First-principles data

crystal; space group; case; measured; method; remark; mean electron mass [electron masses]
C₂FeLiO₆; R3̄; -; -; DFT-PBEsol; "not the ground state; doubtful"; 4.05
SiH₃Cl (silyl chloride); Cmc2₁; at 1 GPa; -; rev-vdW-DF2; -; 0.68
LiNaTe₂Zn; I4̄m2; -; -; DFT-HSE06; -; 0.16
C12H6N2O2S; P21/c; -; -; HSE06+D3; -; 5.05
ordered CBr₀.₅I₀.₅; C2/c; -; -; r2SCAN+D3(BJ); -; 0.52
CaS₄W; P2/c; -; -; WC; -; 1.17
BiNa₂S₂ScSe₂; P2/m; -; -; DFT-PBEsol; doubtful; 0.71
GeHfO₈Si₂; P3; -; -; DFT-PBEsol; -; 0.65
SnO2; Fd-3m; +1.5% shear strain between [110] and [001]; unstrained SnO2 (P42/mnm): electron mass = 0.3 m_e (density-of-states); DFT-PBEsol; -; 0.32
SO₂ (sulfurous anhydride); Aea2; at 3 GPa; -; PBEsol+D3(BJ); -; 2.05
HgMg₅S₄Se₂; P3m1; under biaxial strain of -4.5% in the (112̄0) plane; -; WC; -; 0.19
Cd₂KLi₂RbTe₄; C222; -; -; DFT-PBEsol; -; 0.15
cubic perovskite F₃NiTl; -; -; -; DFT-HSE06; -; 0.76
C₄H₃N₃; Pc; uniaxially strained by +4.5% along [001]; -; DFT (LDA); doubtful; 3.30
Ga₂Se₄Te; I4/m; uniaxially strained by +2% along [001]; -; DFT (LDA); -; 0.22
La₃S₇Ta; Cmcm; -; -; DFT-r2SCAN; doubtful; 0.50
CrO; P42/mmc; -1.6% biaxial strain in the (001) plane; -; TASK; -; 0.95
As₂SSe₂; C2/m; at 2 GPa; -; r2SCAN+D4; -; 0.15
In₃N₇Sc₄; I4/mmm; -; -; DFT-r2SCAN; -; 0.34
Br₈C₁₀N₂; P2₁/c; at 2 GPa; -; DFT (LDA); -; 1.35
WO3; Pm-3m; at 5 GPa; WO3 (P21/c) at ambient pressure: electron mass = 0.9 m_e (298 K, approximate value); DFT (LDA); doubtful; 0.23
Bi₂ClLaO₄; P4/mmm; -; -; DFT-r2SCAN; -; 0.30
C₂₂H₃₂Se₄; P1̄; -; -; PBEsol+D3; doubtful; 6.76
CaZnOTe; P63mc; -; -; DFT-PBEsol; -; 0.23
C₂GaKO₆; R3̄; -; -; DFT-PBEsol; -; 1.06
InS (indium(II) sulfide); Pnnm; uniaxially strained by -1.5% along [100]; unstrained InS (orthorhombic, Pnnm): electron mass = 0.4 m_e; TASK; -; 0.48
MgAl₂O₄ (magnesium aluminium oxide); Cmce; -; -; DFT-HSE06; -; 0.37
Cu₂MgSe₄Ti; I4̄; -; -; DFT-HSE06; doubtful; 0.97
CF5NS2; P-1; -1% biaxial strain in the (100) plane; -; DFT (LDA); -; 5.06
ScO₂ (scandium dioxide); C2/m; under biaxial strain of -1.2% in the (001) plane; -; DFT-r2SCAN; -; 1.50
Pb₂SSnSrTe₃; Pm; -; -; DFT-HSE06; -; 0.32
C₂₀H₈N₂S₄; P2₁; at 4.5 GPa; -; HSE12; -; 5.22